DFT results

| Compound | Space group | System | Functional | Workfunction [eV] |
|---|---|---|---|---|
| TiRuIrAl | F4̄3m, #216 | (110) surface plane, 8.5-Å-thick slab | DFT-HSE06 | 4.5 |